DFT results

Within PBE, a sheet of Br3Ti is found to have a largest spin moment on one atom of 0.871 μB.
V_Se× in pyrite-type CuSe2 (24-atom supercell) was studied in PBEsol, where its mean outward shift of the defect site's first shell of neighbours equals 0.092 Å and its largest shift of a host atom equals 0.137 Å.
Within PBEsol+D3, AlGaN2 [P3m1] is found to have a volume of 10.9 Å³/atom.
Within PBE+D3(BJ), a sheet of 1T-NbS2 [P-3m1] (1 layer) is found to have a work function of 5.30 eV.